Within MACE-MPA-0 (machine-learned potential), Co8BC3 in C2/m (remark: doubtful: the cell and its end members may not have kept one structure) is found to have an E_mix (ref. Co2C and Co2B, both Pnnm) of 2.760 meV/atom.